According to DFT-PBEsol, hexagonal GaBaGe (space group P-6m2, no. 187) has a DOS near EF (about ±0.2 eV) of 0.497 states/eV per atom, a mean Fermi speed of 5.223 10⁵ m/s, a Drude plasma energy ħω_p averaged over directions of 3.856 eV, a Drude ħω_p (ab-plane component) of 4.427 eV, a c-axis unscreened plasma energy of 2.325 eV and a mean ρ0 × λ over crystal directions of 19.55 10⁻¹⁶ Ω m².

According to rVV10, monoclinic TlMoOCl₄ (space group C2, no. 5) has an E_form of -1.38 eV per atom.

At the DFT-r2SCAN level, tetragonal Zn₄CdTe₅ (space group I-4m2, no. 119) shows an atomic volume of 29.8 Å3/atom.

According to r2SCAN+SOC, cubic trichromium silicide (space group Fm-3m, no. 225) (remark: doubtful) has a net spin moment of 0.50 μB per atom.

At the DFT-HSE06 level, tetragonal Ir₅ZrP (space group P4/mmm, no. 123) shows a lowest optical-branch frequency at the BZ center (negative for an imaginary mode) of 108.0 cm-1.

At the r2SCAN+D3(BJ) level, rhombohedral copper aluminum diselenide (space group R3m, no. 160) shows a DOS near EF (about ±0.2 eV) of 0.055 states/eV per atom and a structural energy difference relative to the I-42d form of 100.0 meV atom⁻¹.

According to DFT-r2SCAN, tetragonal GaCuNi₂ (space group P4/mmm, no. 123) (+2.25% shear strain between [110] and [001]) has a mean distance to the closest neighbouring atom of 2.469 Å, a smallest first-neighbour distance of gallium of 2.469 Å and a maximum first-shell Ga–neighbour separation r_max of 2.594 Å.

At the MS-B86bl level, tetragonal AlZnPd₂ (space group P4/mmm, no. 123) (on the lattice of Pd2AuAl) shows a DOS near EF (about ±0.2 eV) of 0.399 states/eV per atom and a mean Fermi speed of 7.047 10⁵ m/s.